compound; system; functional; remark; initial-state Ga 1s core-level binding energy shift relative to the Ga average in the defect-free film [eV]; initial-state chemical shift of the Ga 1s XPS binding energy from the same atom's defect-free value [eV]
amorphous InGaZnO4; "Ga atom (bonded to 4 O; 3.63 Å from the defect) at interstitial H (charge +1; as a hydroxyl; nearest metals Zn at 2.5 Å, In at 2.6 Å, Ga at 3.0 Å, In at 3.0 Å and In at 3.2 Å)"; DFT-r2SCAN; "not checked against measurements; a learned potential made the glass; includes a lasting rearrangement of the glass; without the cell's charged background, about 0.2 eV higher per unit of positive charge; with the core hole its sign may differ"; -0.08; -0.28